{"compound": "amorphous InGaZnO4", "system": "Zn atom (bonded to 4 O; 3.46 Å from the defect) at an O vacancy (charge +2; the missing O was bonded to 2 In and 2 Zn; nearest metals Zn at 2.2 Å, In at 2.4 Å, In at 2.4 Å, Ga at 3.0 Å and Zn at 3.5 Å)", "method": "LAK on r²SCAN geometries", "remark": "such values missed their lab check; a learned potential made the glass; includes a lasting rearrangement of the glass", "C_Q(⁶⁷Zn) [MHz]": 33.5}